First-principles data

Calculations on randomly placed Co vacancies in CoAl (Pm-3m) (2.8 per 100 lattice sites, or 6% of the Co sites) with GGA-PBEsol yield a typical Co–Co nearest-neighbor distance of 2.79 Å, a typical shortest Co–Al distance for each Co atom of 2.43 Å and a typical Al–Al nearest-neighbor distance of 2.80 Å.
Calculations on random vacancies on the Co sublattice of CoSi (cobalt silicide) (No. 198) (6.2 per 100 lattice sites, or 12% of the Co sites) with GGA-PBEsol yield a typical Co–Co nearest-neighbor distance of 2.67 Å, a typical shortest Co–Si distance for each Co atom of 2.27 Å and a typical Si–Si nearest-neighbor distance of 2.66 Å.